Calculated properties

HSEsol run on monoclinic CdN3PZn (P21, #4) finished: magnetic moment = 0.00 μB per atom
r²SCAN run on hexagonal Au2BiCd (P-6m2, #187) finished: magnetic moment = 0.00 μB per atom
PBE run on cubic CoGaRh2 (Fm-3m, #225) finished: magnetic moment = 0.74 μB per atom
r2SCAN+rVV10 run on BaFeCu5P2 (P4/mmm) finished: magnetic moment = 0.00 μB per atom